DFT results

The band of the Hf-N stretch of N bonded to two C and Hf (mixed with the torsion of CH3 bonded to C; one mode per cell) at the reacting site after the step O-H* + Hf(NEt2)4 → O-Hf(NEt2)3* + HNEt2 on α-cristobalite SiO2(101) with a single-silanol density of 4.9 nm⁻² (A_cell = 1.6 nm²) was studied in r2SCAN+rVV10 (remark: the product may have lower forms; less sure, as it couples to atoms that were held), where its share of the named motion in the band equals 52 %.
The band of the rock of CH3 bonded to Si (the lower in wavenumber of 2 such; 2 modes per cell) at the reacting site after the step C-H* + SiMe3(NMe2) → C-SiMe3* + HNMe2 on diamond(111) with each topmost C atom bonded to one H atom (A_cell = 0.9 nm²) was studied in r2SCAN+rVV10 (remark: the product may have lower forms), where its share of the named motion in the band equals 80 %.
The band of the bend of OH bonded to Ga and In (the lower in wavenumber of 2 such; one mode per cell) at the reacting site before the step O-H* + O-SiMe2(NMe2)* → (O)2SiMe2* + HNMe2 (earlier: SiMe2(NMe2)2 binds at O-H and loses NMe2 as HNMe2) on amorphous InGaZnO4 with 6.9 OH per nm² (1.2 nm² cell) was studied in r2SCAN+rVV10 (remark: one small patch, and a learned potential made the glass), where its share of the named motion in the band equals 55 %.
Within r2SCAN+rVV10, the band of the skeletal bend at N bonded to two C and two Cu (mixed with the symmetric Cu-N stretch of N bonded to two C and two Cu; rock of CH3 bonded to N; one mode per cell) at the reacting site after the step SiMe3(NMe2) → SiMe3* + NMe2* on clean Cu(110) (A_cell = 1.1 nm²) (remark: the product may have lower forms) is found to have a share of the named motion in the band of 40 %.
Within r2SCAN+rVV10, the band of the bend of OH bonded to Al (mixed with the Al-O stretch of OH bonded to Al; 3 modes per cell) at the reacting site before the step O-H* + SiMe3(NMe2) → O-SiMe3* + HNMe2 on (10-10) surface of AlN with one OH group bonded to each outermost aluminum and one hydrogen atom to each outermost nitrogen (A_cell = 0.9 nm²) is found to have a share of the named motion in the band of 62 %.
Within r2SCAN+rVV10, the band of the rock of CH3 bonded to C (mixed with the twist of CH2 bonded to C and Rh; the 4th highest in wavenumber of 4 such; one mode per cell) at the reacting site after the step ZnEt2 → ZnEt* + Et* on clean Rh(111) (A_cell = 1.0 nm²) (remark: the product may have lower forms) is found to have a share of the named motion in the band of 52 %.
Within r2SCAN+rVV10, the band of the skeletal bend at W bonded to five F and two O (mixed with the skeletal bend at Hf bonded to F and six O; one mode per cell) at the reacting site after the step O-H* + WF6 → O-WF5* + HF on OH-covered monoclinic HfO2(-111) (2.3 terminal OH nm⁻², 2.3 bridging OH nm⁻²) (A_cell = 1.3 nm²) (remark: other bonds also changed, which the equation doesn't show; the product may have lower forms; less sure, as it couples to atoms that were held) is found to have a share of the named motion in the band of 66 %.
The band of the wag of NH2 bonded to Ru and Si (one mode per cell) at the reacting site after the step Ru(dmbd)(CO)3 → Ru(dmbd)(CO)2* + CO (dmbd = 2,3-dimethylbutadiene) on β-Si3N4(0001) with 6.0 NH2 and 6.0 NH per nm² (1.5 nm² cell) was studied in r2SCAN+rVV10 (remark: the product may have lower forms), where its share of the named motion in the band equals 65 %.
Within r2SCAN+rVV10, the band of the antisymmetric deformation of CH3 bonded to Mo and Si (mixed with the umbrella of CH3 bonded to Mo and Si; the lower in wavenumber of 2 such; one mode per cell) at the reacting site after the step SiMe3(NMe2) → SiMe3* + NMe2* on clean Mo(110) (A_cell = 1.1 nm²) (remark: the product may have lower forms) is found to have a share of the named motion in the band of 67 %.
Within r2SCAN+rVV10, the band of the bend of OH bonded to Zn (one mode per cell) at the reacting site after the step O-H* + HfCl4 → O-HfCl3* + HCl on hydroxylated (0001) face of wurtzite-phase ZnO with bridging OH at an areal density of 5.6 nm⁻² (A_cell = 1.1 nm²) (remark: the slab has an unscreened polarization field; the product may have lower forms) is found to have a share of the named motion in the band of 76 %.
Within r2SCAN+rVV10, the band of the rock of CH3 bonded to N (mixed with the antisymmetric deformation of CH3 bonded to N; the highest in wavenumber of 3 such; 3 modes per cell) at the reacting site after the step Si-H* + Hf(NMe2)4 → Si-Hf(NMe2)3* + HNMe2 on H-terminated 4H-SiC(0001) (one H per surface Si atom) (A_cell = 1.0 nm²) (remark: the product may have lower forms) is found to have a share of the named motion in the band of 66 %.
The band of the symmetric Si-Cl stretch of Cl bonded to Si (mixed with the Si-Si stretch of SiH bonded to two Cl and Si; one mode per cell) at the reacting site after the step SiH2Cl2(g) → SiHCl2* + H* (at the two atoms of one dimer (bare Si and bare Si)) on clean Si0.5Ge0.5(001)-2×1 (2.5 nm² cell) was studied in r2SCAN+rVV10 (remark: the product may have lower forms), where its share of the named motion in the band equals 60 %.